With ωB97M-V without VV10//ωB97X-D3(BJ), we obtain for gaseous AlBr3(CO) (name: tribromo(carbonyl)aluminium) a dipole moment of 2.85 D. With HSE06-D3(BJ)//r²SCAN+rVV10, we obtain for the etch step (*O)2SiF2 + MeOH(g) → (*O)SiF2(OCH3) + *OH (MeOH breaking the Si-O back bond; once the site has reacted with 1 HF) on a-SiO₂ (4.1 OH/nm²) (at the Si that starts bonded to F at 1.57, F at 1.58, O at 1.59 and O at 1.61 Å, whose 1.61 Å bond breaks, 1.45 nm² cell) (remark: one patch of a glass that a learned potential made; one site of one small amorphous model; the surface is metastable, as it has a lower form) a calculated gap of the thin slab with its surface states (before the step) of 7.41 eV, a highest occupied level of the slab (before the step, relative to vacuum) of -8.98 eV, a lowest unoccupied level of the slab (before the step, relative to vacuum) of -1.57 eV, a calculated gap of the thin slab with its surface states (at the transition state) of 7.40 eV and a calculated gap of the thin slab with its surface states (with the products adsorbed) of 7.45 eV. Calculations on an O atom (bonded to 1 In, 2 Ga and 1 Zn; 2.61 Å from the defect) at an O vacancy holding two H (charge 0; as two H on metals; the missing O was bonded to 3 In and 1 Zn; nearest metals Zn at 1.9 Å, In at 2.2 Å, In at 2.2 Å, In at 2.3 Å and Zn at 3.0 Å) in amorphous InGaZnO4 with LAK on r²SCAN geometries (remark: such values missed their lab check; a learned potential made the glass) yield a quadrupole coupling C_Q of ¹⁷O of 1.28 MHz. Calculations on CHNH2 adsorbed on Al/Ir-terminated IrAl(110) with rev-vdW-DF2 yield a net Bader charge on the adsorbate of 0.10 e, a work function change on adsorption (one adsorbate per 1.02 nm²) of -1.05 eV and a highest harmonic wavenumber of the adsorbate of 3488 cm-1. With DD-PBE0, we obtain for an interstitial N₂ molecule in 5:1:3 amorphous In-Ga-Zn oxide (ratio In:Ga:Zn) (at a site beside a void where it rests at charge 0 as an N2 molecule, with N bonded to Zn at 2.24 Å, and N bonded to no metal, Fermi level at the conduction band minimum, against N2 gas) (remark: a learned potential made the glass; not checked against measurements; without dispersion; one site in one model) a formation energy (charge 0) of 1.82 eV. Calculations on the reaction Ru(tmm)(CO)3 → Ru(tmm)(CO)2* + CO* (Ru(tmm)(CO)3 = tricarbonyl(trimethylenemethane)ruthenium) at a full inhibitor layer of benzotriazole (bound by benzotriazole → C6H5N3*; 1.9 per nm²), less one molecule per cell, on clean (0001) facet of Ru (1.57 nm² cell) with r²SCAN+rVV10 yield a Bader charge of the reacting C atom at the transition state of 0.71 e. Calculations on a Cl atom (bonded to 3 Mo of the surface; one of 2 alike) of reacted AlCl3 (split into AlCl (on Mo) and 2 × Cl (on Mo)) on bare Mo(110) (coverage 0.89 per nm²) with r²SCAN+rVV10 (remark: other products may be lower) yield a shortest bond length Cl-Mo (to the surface) of 2.50 Å, a longest bond length Cl-Mo (to the surface) of 2.56 Å and a height above the adsorbate-free surface's top heavy atom of 1.9 Å. Calculations on an isolated pair of neutral H and Fe atoms (lowest electronic state found, relative to the separate atoms) with scalar-relativistic r²SCAN (remark: not checked against measurements) yield an interaction energy (0.6 Å apart) of 33.49 eV, an interaction energy (0.7 Å apart) of 18.78 eV, an interaction energy (0.8 Å apart) of 10.37 eV, an interaction energy (0.9 Å apart) of 5.264 eV, an interaction energy (1 Å apart) of 2.082 eV and an interaction energy (1.1 Å apart) of 0.103 eV. Calculations on methoxo(methyl)bis(methylcyclopentadienyl)hafnium adsorbed on a full inhibitor layer of butylphosphonic acid (bound by BuPO3H2 + OH* → PC4H10O3* + H2O; 3.3 per nm²), less one molecule per cell, on amorphous HfO2 with 6.7 OH per nm² (1.19 nm² cell) with ωB97M-V//r²SCAN+rVV10 (remark: not checked against measurements; one patch of a glass that a learned potential made) yield a molecular adsorption energy (negative if bound) of -1.24 eV. Calculations on the gas-phase reaction WBr6 + H2 → WHBr5 + HBr with transition-state theory on ωB97M(2)//ωB97M-V (remark: not checked against measurements) yield a log10 of the rate per molecule in s⁻¹ under 100 Pa of the co-reactant (200 °C) of -5.8, a log10 of the rate per molecule in s⁻¹ under 100 Pa of the co-reactant (300 °C) of -4.0 and a log10 of the rate per molecule in s⁻¹ under 100 Pa of the co-reactant (400 °C) of -2.8. With r²SCAN, we obtain for O_i in a-In-Zn-O (In:Zn = 1:3) (at a site where it rests at charge 0 as a peroxide ion, with O bonded to Zn at 2.00 Å, Zn at 2.08 Å, Zn at 2.22 Å, and O bonded to Zn at 2.04 Å, In at 2.13 Å, Zn at 2.13 Å) (remark: a learned potential made the glass; not checked against measurements, and a related check on crystals missed; a single hole may be bound too weakly; one site in one model; a lower form of another sort isn't counted) a transition level below conduction band (0/-1) of 0.38 eV, a transition level below conduction band (-1/-2) of 0.55 eV, a transition level above valence band (0/-1) of 0.46 eV and a transition level above valence band (-1/-2) of 0.29 eV. With r²SCAN on HSE06 geometries, we obtain for Al on Zr's site in monoclinic ZrO2 [P21/c] (charge 0, spin 1/2, about C1 symmetry, nucleus: O with 3 Zr at 2.03 to 2.18 Å, 2.98 Å from the atom with the most spin) (remark: a lower, rearranged state exists) a quadrupole coupling eQVzz/h of ¹⁷O of -0.98 MHz and a net spin on the atom (in its Voronoi cell) of 0.026 electrons. Calculations on the step in which adsorbed C₂H₅ and adsorbed O react to give adsorbed C₂H₄ and adsorbed OH on Rh(211) with rev-vdW-DF2 yield a C-H distance in the transition state (breaking bond) of 1.42 Å, a H-O distance in the transition state (forming bond) of 1.44 Å, a magnitude of the transition state's imaginary frequency (rigid slab) of 1322 cm-1, a net Bader charge on the adsorbate in the transition state of -0.69 e and a zero-point correction to the forward barrier of -0.13 eV. Calculations on one impact of a neutral 6.8 eV Xe atom on Pt(111) without adsorbates (incident at 45° from the normal, on a line that passes 1.59 Å from Pt at the top and 1.69 Å from Pt at the top, slab at 0 K) with r²SCAN molecular dynamics (remark: one trajectory, not a mean) yield a kinetic energy of the atoms that stay (at the run's end, after 413 fs) of 0.98 eV, a gain in potential energy (at the run's end, after 413 fs) of 1.13 eV and an energy carried off by the damping that stands for the surrounding solid (at the run's end, after 413 fs) of 0.71 eV. Calculations on the gas-phase dissociative ionization e⁻ + IrCp(CO)(SMe2) → IrCp(CO)⁺ + Me2S + 2 e⁻ with ωB97M-V//ωB97X-D3(BJ) (remark: not checked against measurements) yield a thermochemical threshold energy at 0 K of 8.98 eV. Calculations on gaseous Al(Me-amd)(CH3)2 (10 Pa in 100 Pa of N2, Me-amd: N,N'-dimethylacetamidinate) with unimolecular rate theory on r²SCAN-D4//PBE0-D3(BJ) (remark: the same calculation in ωB97M-V missed its lab check on main-group rates) yield a log10 of an upper bound on the total one-step unimolecular decomposition rate in s⁻¹ (100 °C) of -19.0, a log10 of an upper bound on the total one-step unimolecular decomposition rate in s⁻¹ (200 °C) of -12.0, a log10 of an upper bound on the total one-step unimolecular decomposition rate in s⁻¹ (300 °C) of -7.4, a log10 of an upper bound on the total one-step unimolecular decomposition rate in s⁻¹ (400 °C) of -4.2 and a temperature at which an upper bound on the total one-step unimolecular decomposition rate reaches 0.01 s⁻¹ of 485 °C.